* Y₃Pt₇Ga₄ in No. 12: r2SCAN number of 4p electrons per gallium atom in filled states 2.3, centre of gravity of the occupied Ga 4p states with respect to the Fermi energy -3.79 eV
* La₄Mg₃Sn in No. 166: r2SCAN number of 5d electrons per lanthanum atom in filled states 2.6, centre of gravity of the occupied La 5d states with respect to the Fermi energy -1.25 eV, number of 4f electrons per lanthanum atom in filled states 0.1, centre of gravity of the occupied La 4f states with respect to the Fermi energy -0.79 eV, number of 5s electrons per tin atom in filled states 1.4, centre of gravity of the occupied Sn 5s states with respect to the Fermi energy -7.16 eV
* Sm₃Rh₂ in No. 148: r2SCAN number of 5d electrons per samarium atom in filled states 2.0, centre of gravity of the occupied Sm 5d states with respect to the Fermi energy -2.17 eV, number of 4d electrons per rhodium atom in filled states 8.4, centre of gravity of the occupied Rh 4d states with respect to the Fermi energy -2.46 eV
* SrMgPdSn2 in P4/nmm: r2SCAN number of 4d electrons per palladium atom in filled states 9.4, centre of gravity of the occupied Pd 4d states with respect to the Fermi energy -3.34 eV, number of 5s electrons per tin atom in filled states 1.6, centre of gravity of the occupied Sn 5s states with respect to the Fermi energy -7.29 eV, number of 5p electrons per tin atom in filled states 3.4, centre of gravity of the occupied Sn 5p states with respect to the Fermi energy -2.27 eV
* HfRuIn₅ in No. 123: r2SCAN number of 5d electrons per hafnium atom in filled states 3.2, centre of gravity of the occupied Hf 5d states with respect to the Fermi energy -2.40 eV, number of 4d electrons per ruthenium atom in filled states 7.6, centre of gravity of the occupied Ru 4d states with respect to the Fermi energy -2.00 eV, number of 5s electrons per indium atom in filled states 1.0, centre of gravity of the occupied In 5s states with respect to the Fermi energy -6.19 eV
* Ta₂IrAu in No. 123: r2SCAN number of 5d electrons per tantalum atom in filled states 4.0, centre of gravity of the occupied Ta 5d states with respect to the Fermi energy -2.64 eV, number of 5d electrons per iridium atom in filled states 7.8, centre of gravity of the occupied Ir 5d states with respect to the Fermi energy -3.58 eV, number of 5d electrons per gold atom in filled states 9.5, centre of gravity of the occupied Au 5d states with respect to the Fermi energy -5.50 eV
* SrIn₄ in No. 139: r2SCAN number of 5s electrons per indium atom in filled states 1.1, centre of gravity of the occupied In 5s states with respect to the Fermi energy -5.90 eV, number of 5p electrons per indium atom in filled states 2.3, centre of gravity of the occupied In 5p states with respect to the Fermi energy -3.10 eV
* Y₂Rh₂Zn in No. 71: r2SCAN number of 4d electrons per yttrium atom in filled states 2.0, centre of gravity of the occupied Y 4d states with respect to the Fermi energy -2.39 eV, number of 4d electrons per rhodium atom in filled states 8.5, centre of gravity of the occupied Rh 4d states with respect to the Fermi energy -2.39 eV, number of 3d electrons per zinc atom in filled states 9.9, centre of gravity of the occupied Zn 3d states with respect to the Fermi energy -7.21 eV